Computed values

Fe2Pt3Al (space group Cmmm), (131) slab
functional: DFT (r2SCAN)
surface energy per unit area: 1.6 J/m²

ScB3O6 (space group Ibam), (100) slab
functional: DFT (r2SCAN)
surface energy per unit area: 0.7 J/m²

Ag2CdSiTeS3 (space group Cm), (111) surface
functional: r²SCAN+rVV10
remark: a learned potential puts a cut that couldn't be used 0.06 J/m² lower
CBM depth below vacuum (semi-local functional): 4.49 eV
E_vac − E_VBM (semilocal DFT): 5.43 eV

Ti2FeRu4RhB2 (space group P4/mbm), (110) surface, slab: large
functional: DFT (r2SCAN)
r2SCAN Ead(H2O): -1.23 eV
r2SCAN Ead(NH3): -1.33 eV
ΔEad(H2O) − ΔEad(NH3) from DFT with r²SCAN: 0.101 eV

beta-InSe (space group P63/mmc), interstitial F
functional: the study of a defect (r²SCAN+rVV10, against HSE06's band edges)
defect formation energy at mid-gap under the most favorable growth conditions: 0.43 eV
energy to form the interstitial from its elemental reservoir at a mid-gap Fermi level: -3.16 eV

Fe5Ga2Si (space group C2/m), (100) surface
functional: DFT (r2SCAN)
work function: 4.1 eV

Sc8Ti9WB36 (space group R-3m)
functional: DFT (r2SCAN)
mass density: 4.60 g/cm3
E_hull (compound itself excluded from the hull): 4 meV atom⁻¹
atomization energy per atom: 6.65 eV per atom
DOS at EF: 0.21 per eV per atom

Ac2H3As3O9 (space group Pnma)
functional: DFT (r2SCAN)
mass density: 5.60 g/cm3
E_hull (compound itself excluded from the hull): 195 meV atom⁻¹
atomization energy per atom: 4.72 eV per atom

HgTe (space group F-43m)
functional: DFT-PBEsol
bulk modulus B: 42 GPa
experimental value: bulk modulus 44 GPa (cubic ZnS type, mean cation polyhedral modulus, equals crystal's by symmetry)

Cu4CdGe2S7 (space group Cc)
functional: DFT (r2SCAN)
net magnetization: 0.0 μ_B/atom

Ca3Mn2O7 (space group Cmc21)
functional: DFT (r2SCAN)
enthalpy of formation: -2.7 eV per atom

Y3NTe3 (space group P21/c)
functional: hybrid DFT (HSE06)
volume per atom: 28 Å³ per atom

BiInTe (space group P-3m1)
functional: hybrid DFT (HSE06)
calculated energy gap: 0.0 eV

Y16C7NS8 (space group P-1)
functional: hybrid DFT (HSE06)
volume per atom: 19 Å³ per atom

Sm8Pd7InSb16 (space group I-4m2)
functional: DFT-PBEsol
enthalpy of formation: -0.8 eV per atom

RhSe2Cl7 (space group P21/c), As substituting for Se
functional: the study of a defect (r²SCAN+rVV10, against HSE06's band edges)
defect formation energy at mid-gap under the most favorable growth conditions: 1.29 eV